Computed values

compound; space group; case; method; result
tetragonal Ni2MoHfGe4; P4mm; -; GGA-PBEsol; "electronic DOS in a window of about ±0.2 eV centered on the Fermi energy 0.677 states/eV per atom; spin polarisation of the electronic states near the Fermi level -7.72 %; largest single-site spin moment (m_max) 0.089 μB"
tetragonal AlGaSc2N4; I-4; -; MACE-MPA-0 (machine-learned potential); volume 12.8 Å³/atom
tetragonal Au5GeSb; P4/mmm; -; GGA-PBEsol; K_0 123 GPa
In3Ga2P3As2; Imm2; -; r²SCAN; calculated E_g^dir 0.792 eV
tetragonal Zn2CuTa; P4/mmm; -; r2SCAN+SOC; "electronic DOS in a window of about ±0.2 eV centered on the Fermi energy 0.355 states/eV per atom; mean Fermi velocity ⟨v_F⟩ 6.875 10⁵ m/s"
rhombohedral AlGaN2; R3m; -1% biaxial strain in the (0001) plane; HSE; calculated electronic band gap 4.10 eV
orthorhombic ZrLi2K2Se4; C222; -; vdW-DF2; enthalpy of formation -1.49 eV/atom
rhombohedral CaSrRbO6I; R3; -; r²SCAN; ε(0) 8.7